Ca3RhAl3Si2 (P-62m)
functional: r2SCAN
optical absorption per unit volume of a small spherical particle in water between 400 and 700 nm: 16 μm²/μm³
optical absorption per unit volume of a small spherical particle in water between 700 and 1350 nm: 5.2 μm²/μm³

RhMgY (Pnma)
functional: r2SCAN
optical absorption per unit volume of a small spherical particle in water between 400 and 700 nm: 16 μm²/μm³
optical absorption per unit volume of a small spherical particle in water between 700 and 1350 nm: 5.2 μm²/μm³

InMnSc₂ (P4/mmm)
functional: r2SCAN
optical absorption per unit volume of a small spherical particle in water between 400 and 700 nm: 17 μm²/μm³
optical absorption per unit volume of a small spherical particle in water between 700 and 1350 nm: 8.4 μm²/μm³

AlRuMnW (F-43m)
functional: r2SCAN
optical absorption per unit volume of a small spherical particle in water between 400 and 700 nm: 4.7 μm²/μm³
optical absorption per unit volume of a small spherical particle in water between 700 and 1350 nm: 0.77 μm²/μm³

CoMnLaC₂ (I-4m2)
functional: r2SCAN
optical absorption per unit volume of a small spherical particle in water between 400 and 700 nm: 18 μm²/μm³
optical absorption per unit volume of a small spherical particle in water between 700 and 1350 nm: 5.7 μm²/μm³

Ga₂InAu₂ (P2₁/m)
functional: r2SCAN
optical absorption per unit volume of a small spherical particle in water between 400 and 700 nm: 11 μm²/μm³
optical absorption per unit volume of a small spherical particle in water between 700 and 1350 nm: 2.8 μm²/μm³

ScBiSe₂ (R-3m)
functional: r2SCAN+rVV10
optical absorption per unit volume of a small spherical particle in water between 400 and 700 nm: 14 μm²/μm³
optical absorption per unit volume of a small spherical particle in water between 700 and 1350 nm: 12 μm²/μm³

Zn₂Ni₂Sc (C2/m)
functional: r2SCAN
optical absorption per unit volume of a small spherical particle in water between 400 and 700 nm: 16 μm²/μm³
optical absorption per unit volume of a small spherical particle in water between 700 and 1350 nm: 5.5 μm²/μm³

In2SnSe (I-42d)
functional: r2SCAN+rVV10
optical absorption per unit volume of a small spherical particle in water between 400 and 700 nm: 12 μm²/μm³
optical absorption per unit volume of a small spherical particle in water between 700 and 1350 nm: 2.5 μm²/μm³

NiIr₂Ge (Fmmm)
functional: r2SCAN
optical absorption per unit volume of a small spherical particle in water between 400 and 700 nm: 10 μm²/μm³
optical absorption per unit volume of a small spherical particle in water between 700 and 1350 nm: 3.1 μm²/μm³

InAg₂Ba (R-3m)
functional: r2SCAN
optical absorption per unit volume of a small spherical particle in water between 400 and 700 nm: 36 μm²/μm³
optical absorption per unit volume of a small spherical particle in water between 700 and 1350 nm: 5.6 μm²/μm³

SnGa₅Zn₂ (Immm)
functional: r2SCAN
optical absorption per unit volume of a small spherical particle in water between 400 and 700 nm: 3.6 μm²/μm³
optical absorption per unit volume of a small spherical particle in water between 700 and 1350 nm: 1.1 μm²/μm³